Computed values

[MACE-MPA-0 (machine-learned potential)] In5N3Sb2 (R3m): elastic stiffness c11 = 75.62 GPa, elastic stiffness c12 = 40.93 GPa, elastic stiffness c13 = 24.27 GPa, elastic stiffness c33 = 80.10 GPa, elastic stiffness c44 = -0.08 GPa
[DFT-PBEsol] Sr2LaTaO6 (R-3), on the lattice of Ca2LaTaO6: elastic stiffness c11 = 259.7 GPa, elastic stiffness c12 = 184.7 GPa, elastic stiffness c13 = 110.9 GPa, elastic stiffness c33 = 201.9 GPa, elastic stiffness c44 = -29.80 GPa
[DFT-r2SCAN] ScAgSe2 (P3m1), on the lattice of ScAgS2: elastic stiffness c11 = 127.5 GPa, elastic stiffness c12 = 92.58 GPa, elastic stiffness c13 = 102.4 GPa, elastic stiffness c33 = 167.0 GPa, elastic stiffness c44 = -30.38 GPa
[DFT-PBEsol] BaZrSe3 (I4/mcm): elastic stiffness c11 = 93.33 GPa, elastic stiffness c12 = 38.69 GPa, elastic stiffness c13 = 46.11 GPa, elastic stiffness c33 = 134.3 GPa
[PET-OMat-S (machine-learned potential)] Ru2ZnGa (I4/mmm): elastic stiffness c11 = 174.9 GPa, elastic stiffness c12 = 209.5 GPa, elastic stiffness c13 = 123.7 GPa, elastic stiffness c33 = 203.3 GPa, elastic stiffness c44 = 67.68 GPa, maximum zone-centre vibrational frequency of the computational cell = 220.5 cm⁻¹
[MACE-MPA-0 (machine-learned potential)] InTe2 (P-3m1): elastic stiffness c11 = 54.16 GPa, elastic stiffness c12 = 28.71 GPa, elastic stiffness c13 = 29.96 GPa, elastic stiffness c33 = 48.92 GPa, elastic stiffness c44 = -9.03 GPa
[r2SCAN+D3(BJ)] Y2OS2 (P4/nmm): elastic stiffness c11 = 167.6 GPa, elastic stiffness c12 = 50.69 GPa, elastic stiffness c13 = 43.64 GPa, elastic stiffness c33 = 130.9 GPa, elastic stiffness c44 = -4.20 GPa
[PET-OMat-S (machine-learned potential)] RbFeF6 (R-3m), on the lattice of RbRuF6: elastic stiffness c11 = 7.86 GPa, elastic stiffness c12 = 17.11 GPa, elastic stiffness c13 = 7.84 GPa, elastic stiffness c33 = 21.37 GPa, elastic stiffness c44 = 4.51 GPa
[EAM (force field)] Ta3MoCo3Al (P-6m2) (remark: doubtful: it relaxed to a cell whose proportions differ from the given one's by over 8%): elastic stiffness c11 = 132.9 GPa, elastic stiffness c12 = 181.5 GPa, elastic stiffness c13 = 70.37 GPa, elastic stiffness c33 = 221.6 GPa, elastic stiffness c44 = 25.64 GPa
[DFT-r2SCAN] Ca2HgO3 (P-3m1) (remark: doubtful: the cell is unstable against strain in DFT): elastic stiffness c11 = 183.7 GPa, elastic stiffness c12 = 103.2 GPa, elastic stiffness c13 = 82.47 GPa, elastic stiffness c33 = 184.9 GPa, elastic stiffness c44 = -48.68 GPa
[DFT-HSE06] HfSeBr2 (R3m) (remark: doubtful: the cell is unstable against strain in DFT): elastic stiffness c11 = 31.94 GPa, elastic stiffness c12 = 44.58 GPa, elastic stiffness c13 = 4.04 GPa, elastic stiffness c33 = 6.72 GPa, elastic stiffness c44 = 3.63 GPa
[DFT-PBEsol] Sr3Lu2O5Te (P4/mmm), on the lattice of Sr3Sc2O5Te: elastic stiffness c11 = 128.2 GPa, elastic stiffness c12 = 205.1 GPa, elastic stiffness c13 = 83.44 GPa, elastic stiffness c33 = 127.9 GPa, elastic stiffness c44 = 37.44 GPa
[HISS] TiC (P-6m2) (remark: doubtful: the cell is unstable against strain in DFT): elastic stiffness c11 = 462.1 GPa, elastic stiffness c12 = 110.7 GPa, elastic stiffness c13 = 149.4 GPa, elastic stiffness c33 = 540.9 GPa, elastic stiffness c44 = -113.0 GPa
[MACE-MPA-0 (machine-learned potential)] ThCu2Sb2 (P-3m1): elastic stiffness c11 = 139.2 GPa, elastic stiffness c12 = 60.72 GPa, elastic stiffness c13 = 48.44 GPa, elastic stiffness c33 = 111.8 GPa, elastic stiffness c44 = -15.73 GPa
[N12] PdSnF6 (R-3m) (remark: doubtful: the cell is unstable against strain in DFT): elastic stiffness c11 = 29.04 GPa, elastic stiffness c12 = 86.15 GPa, elastic stiffness c13 = 50.76 GPa, elastic stiffness c33 = 136.6 GPa, elastic stiffness c44 = 17.73 GPa
[DFT-PBEsol] RuFe3Cd4 (P4/mmm) (remark: doubtful: the cell is unstable against strain in DFT): elastic stiffness c11 = 110.8 GPa, elastic stiffness c12 = 143.8 GPa, elastic stiffness c13 = 111.8 GPa, elastic stiffness c33 = 198.9 GPa, elastic stiffness c44 = 77.70 GPa
[PET-OMat-S (machine-learned potential)] InZr3Bi5 (P6/mmm): elastic stiffness c11 = 86.56 GPa, elastic stiffness c12 = 39.19 GPa, elastic stiffness c13 = 16.41 GPa, elastic stiffness c33 = 58.84 GPa, elastic stiffness c44 = -2.50 GPa
[SevenNet-0 (machine-learned potential)] MgHfO3 (P4mm) (remark: doubtful: the cell is unstable against strain in DFT): elastic stiffness c11 = 208.2 GPa, elastic stiffness c12 = 27.76 GPa, elastic stiffness c13 = 87.80 GPa, elastic stiffness c33 = 103.2 GPa, elastic stiffness c44 = -183.3 GPa
[MACE-MPA-0 (machine-learned potential)] MoNi4 (R-3m), on the lattice of MoPd4: elastic stiffness c11 = 37.32 GPa, elastic stiffness c12 = 9.24 GPa, elastic stiffness c13 = -39.66 GPa, elastic stiffness c33 = -41.71 GPa, elastic stiffness c44 = 14.76 GPa
[PBEsol+D3(BJ)] NbOs3 (Pm-3m) (remark: doubtful): elastic stiffness c11 = 564.9 GPa
[rigid-ion Morse (force field)] ordered Sn0.5Ge0.25Si0.25O2 (I-4): elastic stiffness c11 = 297.2 GPa, elastic stiffness c12 = 320.6 GPa, elastic stiffness c13 = 83.31 GPa, elastic stiffness c33 = 161.2 GPa, elastic stiffness c44 = 30.87 GPa
[PET-OMat-S (machine-learned potential)] VFe3 (I4/mmm), on the lattice of VPt3: elastic stiffness c11 = -32.85 GPa, elastic stiffness c12 = -13.39 GPa, elastic stiffness c13 = -0.67 GPa, elastic stiffness c33 = -2.07 GPa, elastic stiffness c44 = 61.72 GPa
[PET-MAD-S 1.6 (machine-learned potential)] ordered PbS0.5Se0.5 (P3m1): elastic stiffness c11 = 45.55 GPa, elastic stiffness c12 = 53.81 GPa, elastic stiffness c13 = 9.16 GPa, elastic stiffness c33 = 73.85 GPa, elastic stiffness c44 = 10.37 GPa
[PET-OMat-S (machine-learned potential)] CaCrS2 (P4/nmm): elastic stiffness c11 = -68.45 GPa, elastic stiffness c12 = 193.8 GPa, elastic stiffness c13 = 30.62 GPa, elastic stiffness c33 = 77.29 GPa, elastic stiffness c44 = 5.38 GPa
[PET-OMat-S (machine-learned potential)] NbRu4Mo5 (P4/mmm): elastic stiffness c11 = 193.3 GPa, elastic stiffness c12 = 350.4 GPa, elastic stiffness c13 = 183.3 GPa, elastic stiffness c33 = 350.5 GPa, elastic stiffness c44 = 83.44 GPa
[DFT-r2SCAN] Rb3MnH6 (Fm-3m) (remark: doubtful): elastic stiffness c11 = 49.33 GPa
[MACE-MPA-0 (machine-learned potential)] PdNi8CuSn2 (P3m1): elastic stiffness c11 = 255.1 GPa, elastic stiffness c12 = 132.3 GPa, elastic stiffness c13 = 100.5 GPa, elastic stiffness c33 = 259.1 GPa, elastic stiffness c44 = 22.67 GPa
[DFT-r2SCAN] Rb2TiWN4 (I-4) (remark: doubtful: the cell is unstable against strain in DFT): elastic stiffness c11 = 119.7 GPa, elastic stiffness c12 = 20.10 GPa, elastic stiffness c13 = 42.45 GPa, elastic stiffness c33 = 85.38 GPa, elastic stiffness c44 = -9.01 GPa
[MACE-MPA-0 (machine-learned potential)] Ta4NbGa3 (I4/mmm): elastic stiffness c11 = 169.6 GPa, elastic stiffness c12 = 208.9 GPa, elastic stiffness c13 = 140.4 GPa, elastic stiffness c33 = 221.2 GPa, elastic stiffness c44 = 75.76 GPa
[PET-OMat-S (machine-learned potential)] Ta2Ni (I4/mmm): elastic stiffness c11 = 237.3 GPa, elastic stiffness c12 = 165.8 GPa, elastic stiffness c13 = 160.9 GPa, elastic stiffness c33 = 270.8 GPa, elastic stiffness c44 = 61.88 GPa
[EAM (force field)] L21 TiCu2Al: elastic stiffness c11 = 58.75 GPa, elastic stiffness c12 = 70.89 GPa, elastic stiffness c44 = 57.62 GPa
[DFT-PBEsol] AgBSi4N4 (P-43m) (remark: doubtful: the cell is unstable against strain in DFT): elastic stiffness c11 = 35.14 GPa, elastic stiffness c12 = 36.59 GPa, elastic stiffness c44 = -13.44 GPa